At the LDA level, orthorhombic V₁₂RuGe₃ (Pmmm, no. 47) shows an electronic DOS in a window of about ±0.4 eV centered on the Fermi energy of 1.032 states/eV per atom.
According to PBEsol+DMFT, monoclinic LiFeAs₂O₇ (C2, no. 5) has a long-time d-shell moment in the paramagnet (maximum over sites) of 4.692 μ_B and a largest equal-time local magnetic moment of any d shell of 4.720 μ_B.
At the r2SCAN level, a barium atom occupying a potassium lattice site in monoclinic KGaH (C2/m, no. 12) (1 of 24 replaced) (remark: doubtful) shows a net spin magnetization integrated over the cell of 0.001 μ_B and a largest single-site spin moment (m_max) of 0.000 μ_B.
According to HSE06, a chlorine atom occupying a carbon lattice site in orthorhombic Hf₄TiC₂N₃ (Immm, no. 71) (1 of 6 replaced) (remark: doubtful: it includes the strain energy of another functional's geometry) has an energy of substitution of 3.05 eV.
At the r2SCAN level, tetragonal Sn₃PbF₁₂ (P4/mmm, no. 123) (remark: doubtful: the cell's symmetry or starting geometry may have kept it from a lower structure) shows a hole eff. mass (directional harmonic avg.) of 0.546 mₑ.
According to WC, the (100) facet of orthorhombic NiAl₂ (Immm, no. 71) (7.8 Å slab) has an electronic DOS in a window of about ±0.2 eV centered on the Fermi energy of 0.320 states/eV per atom.
At the r2SCAN level, Nb4MnMo (P2/m) shows a lattice parameter a of 4.485 Å, a unit cell dimension b of 4.484 Å, a lattice parameter c of 5.374 Å, a volumetric mass density of 8.836 g/cm3, an average nearest-neighbor distance ⟨d_NN⟩ of 2.721 Å and an average distance d_avg from Mn to the 8 nearest atoms of 2.721 Å.
According to r2SCAN, the (010) facet of double perovskite MgLa₂RhO₆ (11.2 Å slab) has a magnetization M of 0.10 μB per atom.
According to r2SCAN, As substituting for S in K2Li2SSe (P4mm) (1 in 4) has a net spin magnetization integrated over the cell of 1 μ_B and a largest single-site spin moment (m_max) of 0.463 μ_B.
At the WC level, Sc2AsPO6 (R3m) (remark: doubtful) shows a m_e* of 2.30 mₑ.
According to PET-MAD-S 1.6 (machine-learned potential), monoclinic Cu₄ZrSnS₆ (Cm, no. 8) has a VRH shear modulus G of 19.96 GPa, a modulus of elasticity (Hill average) of 54.97 GPa, a highest phonon frequency at q = 0 for the cell used in the calculation of 377.0 cm-1, a Voigt-Reuss-Hill Poisson ratio ν_VRH of 0.377, a polycrystalline longitudinal sound velocity of 4.697 km s⁻¹ and a v_t (polycrystal) of 2.088 km s⁻¹.
According to PET-OMat-S (machine-learned potential), an antimony atom occupying a mercury lattice site (site 4 of 4) in tetragonal Hg₇STe₆ (I-4m2, no. 119) (1 of 14 replaced) has an energy of substitution of 0.91 eV.